compound & space group & system & functional & result \\
\hline
MnW2O7 & R-3 & - & r²SCAN+U & mass density 4.42 g cm⁻³; E_compound − E_competing phases 111 meV per atom \\
K2FeIO6 & Fm-3m & - & HSE06 & net magnetic moment μ 0.0 Bohr magnetons per atom \\
Sr₂CoN₂ & I4/mmm & double counting: following, kelvin: 1200 & PBEsol+DMFT at 1200 K, paramagnetic & band gap of the paramagnetic state from DMFT 1.8 eV; largest screened local moment along one axis from paramagnetic DMFT 2.7 Bohr magnetons; largest unscreened (instantaneous) local moment along one axis within DMFT 2.83 Bohr magnetons \\
Bi₂Se₂S & R-3m & - & r²SCAN+rVV10 & net magnetic moment μ 0.0 Bohr magnetons per atom \\